Task: estimate the r²SCAN result for Ni substituting for Pt (9-fold site) in HfPtAl (P-62c) (1 in 12).
Answer: substitution energy 1.29 eV

Q: What does r²SCAN give for a Ti-on-Cu substitution in 3R-LaCuO₂ (1/8 substitution)?
A: The substitution energy is -0.35 eV.

Q: What does MACE-MPA-0+D3(BJ) (machine-learned potential) give for a H-on-O substitution in β-BeO (1/32 substitution)?
A: The substitution energy is 5.74 eV.

Q: What does SevenNet-l3i5 (machine-learned potential) give for Sb substituting for Sn in SrCaNi4Sn2 (P-6m2) (1 in 8)?
A: The substitution energy is -0.30 eV.

Task: estimate the LDA result for a Ge-on-In substitution (site 2 of 3) in ordered In₀.₃₇₅Ga₀.₆₂₅N (Cm, monoclinic) (1/6 substitution) (remark: doubtful: it includes the strain energy of another functional's geometry).
Answer: substitution energy 0.27 eV

Q: What does r2SCAN+D3(BJ)-ATM give for a W-on-Ti substitution in titanium tantalum nitride Ti₄TaN₄ (I4/m, tetragonal) (1/16 substitution)?
A: The substitution energy is 2.90 eV.

Q: What does r²SCAN give for a P-on-N substitution (next to 2 Fe) in calcium iron nitride Ca₂FeN₂ (C2/m, monoclinic) (1/12 substitution) (remark: not the ground state; doubtful: the run may have ended in a false, metastable or unconverged electronic or spin state)?
A: The substitution energy is 0.55 eV.

Task: estimate the r²SCAN result for N substituting for O (site 2 of 2) in NaBaTa2O6 (C2/m) (1 in 18).
Answer: substitution energy 2.70 eV